SiCl2CH3* → SiClCH3* + Cl* on Ru(0001); harmonic transition-state theory on optB88-vdW//rev-vdW-DF2 (remark: the same calculation in rev-vdW-DF2 missed its lab check on barriers); log10(k1/s⁻¹), forward step, T = 200 °C 11.1; log10(k1/s⁻¹), forward step, T = 300 °C 11.3; log10(k1/s⁻¹), forward step, T = 400 °C 11.5; log10 of the backward rate constant in site⁻¹ s⁻¹ at 300 °C and unit coverages 4.9
gaseous SnMe2I, name: iododimethyltin; ωB97X-D3(BJ); central atom–ligand distance d(Sn–C) 2.150 Å; tin–iodine distance 2.668 Å; C–Sn–C angle 110 degrees; bond angle ∠(C–Sn–I) 105 degrees
HfSi (hafnium silicide) (space group Pnma, No. 62), randomly distributed Hf_Si substitutional defects, concentration 12% on the silicon sublattice, 6.2 per 100 sites overall, frozen ions, orientationally averaged; r2SCAN + Kubo-Greenwood on PBEsol geometries (remark: not checked against measurements; spin-orbit coupling, which is left out, would probably raise it); ρ0 172 μΩ-cm; concentration-normalised residual resistivity of the defects 28 μΩ cm per % of sites
rutile SnO2 (space group P42/mnm), Mo on Sn's site, charge +2, no free-carrier scattering, averaged over directions; PBEsol (partly with r2SCAN force constants) + T-matrix and Boltzmann transport (remark: the same calculation in r2SCAN missed its lab check on dopants that give free carriers; the defect's scattering is probably a little low; the change in the bonds probably reaches beyond the atoms calculated); concentration of defects at which the phonon thermal conductivity at 300 K falls by 10% 2.3e+19 cm⁻³; concentration of defects at which the phonon thermal conductivity at 300 K falls by 50% 3.3e+20 cm⁻³
dissociative ionization of gaseous TeI2 into TeI + I⁺ + 2 e⁻ by electron impact; ωB97M-V//ωB97X-D3(BJ) (remark: not checked against measurements); Eth (thermochemical, 0 K) 11.71 eV
YAG (Y3Al5O12) (space group Ia-3d), Si on O's site, with the pure elements as reservoirs; HSE06 hybrid DFT (remark: an unsure finite-size correction; not checked against measurements); defect formation energy at the valence band maximum (q = +6) -9.69 eV
diamond cubic Si, substitutional Ni atom, total magnetization (μB): 0 for q = 0, 1 for q = -1; r2SCAN meta-GGA (remark: the spin is unsure; the carrier changes its orbital on the way; such barriers missed their lab check, and real ones can be far lower); nonradiative electron capture barrier in the Marcus approximation, charge state 0 before capture 0.08 eV
amorphous oxide of Ga and Zn in the atomic ratio 1:5, Zn atom (bonded to 4 O; 3.52 Å from the defect) at an O vacancy holding one H (charge -1; as H on metal; the missing O was bonded to 1 Ga and 3 Zn; nearest metals Zn at 1.4 Å, Zn at 1.9 Å, Zn at 2.0 Å, Ga at 2.3 Å and Zn at 3.3 Å); HSE06 on r2SCAN geometries (remark: such values missed their lab check; a learned potential made the glass; it may ionize in a larger cell; metals trap two of the electrons, and in HSE06 such forms are almost never as stable as charge +1); ⁶⁷Zn quadrupolar coupling constant C_Q 12.3 MHz
amorphous oxide with a metal composition of In:Ga:Zn = 1:2:1, Zn atom (bonded to 4 O at 1.93 to 2.00 Å), defect-free, melt-quenched sample 4; HSE06 on r2SCAN geometries (remark: such values missed their lab check; a learned potential made the glass); ⁶⁷Zn quadrupolar coupling constant C_Q 28.1 MHz
amorphous Si3N4 with 4.3 NH2 and 4.3 NH per nm², reaction [C2H2O2]H* + RuO4 → [C2H2O2]ORuO2(OH)* at a full inhibitor layer of acetic acid (bound by AcOH + NH2* → C2H3O2* + NH3; 4.3 per nm²), less one molecule per cell,, 1.16 nm² cell; HSE06-D3(BJ)//r2SCAN+rVV10 (remark: not checked against measurements; its edge-sharing tetrahedra may be unusually reactive; one patch of a glass that a learned potential made; the slab has a lower form); reaction energy to the adsorbed products, relative to the separated reactants -1.71 eV
substitutional F at the O site in a-InGaZnO with In:Ga:Zn = 2:1:1, first shell of the O site before the defect is introduced: Ga at 1.87 Å, In at 2.10 and 2.25 Å; HSE06 hybrid DFT (remark: a learned potential made the glass; not checked against measurements; one site in one model); (+1/−1) defect level below the bottom of the conduction band -0.97 eV
monoclinic (P21/c) HfO2 with Mn on 6.25% of the cation sites and compensating vacancies on 3.12% of the O sites, stress-free, one quasi-random Hf30Mn2O62 cell; r2SCAN meta-GGA (remark: not checked against measurements); ε∞ (mean) 4.51
an In vacancy with added 2 H near the interface of amorphous HfO2 on amorphous In3GaZn2O8, 3.2 Å into the amorphous In3GaZn2O8 from interface 1; HISS (remark: one site in one model; shallow levels aren't counted; the passivant doesn't stay bonded at the defect; includes a wider rearrangement of the stack); thermodynamically stable charge state with EF at the valence band maximum of amorphous In3GaZn2O8 3 e; defect charge state with the Fermi level at the conduction band edge of amorphous In3GaZn2O8 -1 e
macedonite (O3PbTi), Cr on the Pb site; DD-RSH-CAM (remark: less sure for a partly filled d or f shell; this method missed its lab check); (+3/+1) defect level above the top of the valence band 0.41 eV; (+3/+1) defect level below the bottom of the conduction band 3.47 eV; (+1/0) defect level above the top of the valence band 1.35 eV; (+1/0) defect level below the bottom of the conduction band 2.53 eV
diffusion of subsurface F toward the Si-terminated C54-TiSi2(111) surface, axes a < b < c, the most weakly bound atom of an adsorbed layer of 10.3 F atoms/nm² (7 per cell), with the others left on the surface, from its most stable site 2.15 to 4.3 Å deep to that up to 2.15 Å deep; RPBE + harmonic transition-state theory on rescaled rev-vdW-DF2 geometries and vibrations (remark: not checked against measurements; the clean surface is partly reconstructed; the layer reconstructs the surface, and other reconstructions may be lower; metastable, as a structure with a displaced host atom lies lower; the saddle leads to a state with a displaced host atom); log₁₀ rate constant (s⁻¹) at 200 °C 11.1; log₁₀ rate constant (s⁻¹) at 300 °C 11.4; log₁₀ rate constant (s⁻¹) at 400 °C 11.7
amorphous Al2O3 bearing 7.2 OH per nm², with adsorbed C2H4, molecular adsorption, coverage 0.90 nm⁻²; r2SCAN+rVV10 (remark: one small patch, and a learned potential made the glass; the surface is metastable, as it has a lower form); nearest nonbonded approach of adsorbate C to surface Al 2.74 Å; largest C-C bond length change upon adsorption 0.006 Å; largest change in C–H bond distance upon adsorption 0.001 Å
D022 Al3Ti (space group I4/mmm), (001) top surface, current in that plane and perpendicular to [100], single crystal with fully diffuse surfaces, D022 structure; r2SCAN + a Boltzmann size-effect model (remark: not checked against measurements; its bulk resistivity comes from a calculation that missed its lab check); line resistivity at 295 K (5 nm CD, aspect ratio 1) 41.0 μΩ-cm; line resistivity at 295 K (10 nm CD, aspect ratio 1) 25.3 μΩ-cm; line resistivity at 295 K (20 nm CD, aspect ratio 1) 17.0 μΩ-cm
intermetallic PtAl (space group P213, No. 198), substrate-free layer, 1.46 nm thick, parallel to the (100) plane, 12 atomic planes, Al/Pt-terminated top and bottom, each cut 0.92 Å above the next Al/Pt plane, 300 K, J ∥ lower-σ in-plane <100> axis; PBEsol + non-self-consistent spin-orbit coupling on rescaled r2SCAN geometries (remark: not checked against measurements); width-normalized ballistic conductance at ΔEF = -0.2 eV 4.09 G₀/nm; width-normalized ballistic conductance at ΔEF = -0.1 eV 4.54 G₀/nm; width-normalized ballistic conductance at ΔEF = +0.1 eV 4.75 G₀/nm; width-normalized ballistic conductance at ΔEF = +0.2 eV 5.36 G₀/nm
a-InGaZnO4 at a low density of 4.75 g/cm³, O atom (bonded to 2 In, 1 Ga and 1 Zn; 3.06 Å from the defect) at interstitial H (charge -1; as a hydroxyl; nearest metals Zn at 2.5 Å, In at 2.6 Å, Zn at 2.6 Å, In at 3.0 Å and Zn at 3.0 Å); r2SCAN meta-GGA (remark: not checked against measurements; a learned potential made the glass; it may ionize in a larger cell; metals trap two of the electrons, and in HSE06 such forms are almost never as stable as charge +1; without the cell's charged background, about 0.2 eV higher per unit of positive charge; with the core hole its sign may differ); O 1s binding energy shift in the initial-state approximation, relative to the O mean in the pristine film 0.04 eV; defect-induced initial-state shift in the O 1s binding energy of the same atom -0.30 eV
O-site F in amorphous In-Ga mixed oxide ([In]:[Ga] = 3:1); DD-PBE0 (remark: a learned potential made the glass; not checked against measurements); width (standard deviation) of the distribution over sites of V_O filling energies (from half a molecule of F2, charge going from +2 to +1, EF = E_CBM) 0.43 eV
pristine Mo(110), MoO2Cl2 adsorbed on a full inhibitor layer of isopropanol (bound by iPrOH → C3H7O* + ½ H2; 3.9 per nm²), less one molecule per cell,, lateral cell area: 1.54 nm²; optB88-vdW//r2SCAN+rVV10 (remark: not checked against measurements; the inhibitors move aside, over an unknown barrier); adsorption energy of the intact molecule, negative when bound -4.09 eV
gas-phase protolysis Mo(CH2CHCH2)Cp(CO)2 + N2H4 → Mo(CH2CHCH2)(NH2NH)(CO)2 + CpH; ωB97M-V//ωB97X-D3(BJ) (remark: this method missed its lab check on transition metals' reaction enthalpies); H(products) − H(reactants) at 298 K 140.8 kJ mol⁻¹; Gibbs free energy of reaction at 100 °C and 1 bar 131.7 kJ mol⁻¹; Gibbs free energy of reaction at 200 °C and 1 bar 129.1 kJ mol⁻¹; Gibbs free energy of reaction at 300 °C and 1 bar 126.5 kJ mol⁻¹; Gibbs free energy of reaction at 400 °C and 1 bar 123.8 kJ mol⁻¹
the reaction TiCp(NH)Cl3* → TiCp(NH)Cl2* + Cl* on N/Ti-terminated TiN(100); RPBE//rev-vdW-DF2; ETS − EIS, with the adsorbed reactant as initial state 0.32 eV
hydrogen at the coincidence-lattice interface of molybdenum (110) with the tantalum-terminated (0001) face of WC-type TaN, solute coverage 1 atom per 1.05 nm², 15:14 coincidence cell, 0.4° rotation, TaN strained 1.4% and -0.7%; GGA-PBEsol (remark: the same calculation in r2SCAN missed its lab check; an idealized interface, with no sites tried inside the TaN); change in ideal work of separation per segregant atom, Rice-Wang thermodynamic model, segregant on the Mo fracture surface (negative if embrittling) -0.50 eV